Compound & Case & Method & Remark & Interstitial segregation energy with respect to bulk IrAl (negative if segregation is exothermic) [eV] \\
\hline
interstitial B at the metastable form of the coincidence interface of IrAl(110) with O-terminated α-quartz SiO2(0001) & most stable interstitial site, one solute atom per 1.27 nm², matched at 10:6 surface cells, rotated by 0°, SiO2 strained by 1.4% and -0.6% & r²SCAN & not checked against measurements; an idealized interface, with no sites tried inside the SiO2; the partner has distorted; the clean interface may be only metastable; the host has moments that may be an artifact & -5.73 \\